Computed values

Te on O's site in monoclinic HfO2 in P21/c (on the O site with 4 Hf neighbours at a mean 2.20 Å, net spin 0 μB at charge +6 and 1 μB at charge +5) was studied in r²SCAN (remark: it has rearranged away from the named sites; one charge is never the lowest (negative U); an unsure charge correction; one vibration describes it poorly; such values missed their lab check), where its HR factor, q = +6, starting at the q = +5 geometry equals 27, its ħΩ (charge +6, +6/+5 configuration coordinate) equals 42 meV, its HR factor, q = +5, starting at the q = +6 geometry equals 69, its ħΩ (charge +5, +6/+5 configuration coordinate) equals 30 meV and its PL FWHM (0 K, electron capture, initial charge +6) equals 0.43 eV.